Simulation summary

tetragonal NbP(001)/hexagonal BaAgSb(10$\bar{1}$0) Schottky contact
functional: r2SCAN+rVV10 with HSE06 band edges
remark: this method failed a lab check: a barrier's change between two metals on one substrate
hole Schottky barrier: -0.29 eV

a-Al$_{0.9}$Hf$_{0.1}$O$_{1.13}$N$_{0.28}$/GaN
functional: r2SCAN with hybrid band edges
remark: a learned potential made the glass; this method missed its lab check
valence-band offset ΔE$_{v}$ (hole barrier): 0.67 eV

amorphous SiO2 on Si(001)
functional: r2SCAN with hybrid band edges
remark: a learned potential made the glass; this method failed its lab check
valence-band offset ΔE$_{v}$ (hole barrier): 5.29 eV
CBM of SiO$_{2}$ above the VBM of Si: 4.82 eV
experimental value: the interface of SiO2 with Si: valence band offset 4.9 eV (in size, no intralayer, synchrotron photoemission)

Pm-3m ScAl3(100) on R3m GeTe(11-20)
functional: r2SCAN+rVV10 with HSE06 band edges
remark: this method failed a lab check: a barrier's change between two metals on one substrate
hole Schottky barrier: 0.15 eV

cubic LaZn(110)/rhombohedral GeTe(11$\bar{2}$0) Schottky contact
functional: r2SCAN+rVV10 with HSE06 band edges
remark: this method failed a lab check: a barrier's change between two metals on one substrate
hole Schottky barrier: 0.26 eV

tetragonal TaAs(001)/cubic RuGe(100) Schottky contact
functional: r2SCAN+rVV10 with HSE06 band edges
remark: this method failed a lab check: a barrier's change between two metals on one substrate
hole Schottky barrier: 0.20 eV

amorphous Nb0.7Al0.3O2.2 on GaN
functional: r2SCAN with hybrid band edges
remark: a learned potential made the glass; this method missed its lab check
valence-band offset ΔE$_{v}$ (hole barrier): 1.421 eV

amorphous Al0.7Si0.3O1.2N0.3 on GaN
functional: r2SCAN with hybrid band edges
remark: a learned potential made the glass; this method missed its lab check
valence-band offset ΔE$_{v}$ (hole barrier): 0.717 eV

hexagonal HfB$_{2}$(0001)/trigonal BaMg$_{2}$Bi$_{2}$(0001) Schottky contact
functional: r2SCAN+rVV10 with HSE06 band edges
remark: this method failed a lab check: a barrier's change between two metals on one substrate
hole Schottky barrier: 0.55 eV

a-Ti$_{0.9}$Nb$_{0.1}$O$_{2.05}$/GaN
functional: r2SCAN with hybrid band edges
remark: a learned potential made the glass; this method missed its lab check
valence-band offset ΔE$_{v}$ (hole barrier): 1.136 eV

P63/mmc NiSb(10-11) on Pnma LaAsTe(001)
functional: r2SCAN+rVV10 with HSE06 band edges
remark: this method failed a lab check: a barrier's change between two metals on one substrate
hole Schottky barrier: 0.20 eV

orthorhombic Ni$_{2}$Ge(001)/rhombohedral GeTe(11$\bar{2}$0) Schottky contact
functional: r2SCAN+rVV10 with HSE06 band edges
remark: this method failed a lab check: a barrier's change between two metals on one substrate
hole Schottky barrier: -0.12 eV

cubic HfB$_{12}$(111)/α-Mg$_{3}$Sb$_{2}$(0001) Schottky contact
functional: r2SCAN+rVV10 with HSE06 band edges
remark: this method failed a lab check: a barrier's change between two metals on one substrate
hole Schottky barrier: 0.03 eV

hexagonal AuSn(10$\bar{1}$1)/cubic RuSi(100) Schottky contact
functional: r2SCAN+rVV10 with HSE06 band edges
remark: this method failed a lab check: a barrier's change between two metals on one substrate
hole Schottky barrier: 0.23 eV

a-Ti$_{0.9}$Zr$_{0.1}$O$_{2}$/GaN
functional: r2SCAN with hybrid band edges
remark: a learned potential made the glass; this method missed its lab check
valence-band offset ΔE$_{v}$ (hole barrier): 0.839 eV

cubic ThN(100)/rhombohedral GeTe(11$\bar{2}$0) Schottky contact
functional: r2SCAN+rVV10 with HSE06 band edges
remark: this method failed a lab check: a barrier's change between two metals on one substrate
hole Schottky barrier: 0.08 eV